Simulation summary

With ωB97M-V/SMD//B3LYP-D4 with no outer waters, we obtain for [Ta(C2F3O2)(OH)4(H2O)] in water (distorted octahedral, singlet, ligand bound by 1 carboxyl O; ligand, in any protonation state: trifluoroacetate) a WBI of the Ta–O bond to the ligand's carboxyl group of 0.37, a Ta–OH Wiberg bond index (min) of 0.93, a maximum Ta–OH Wiberg bond index of 0.95 and a WBI for the Ta–O_water bond of 0.30.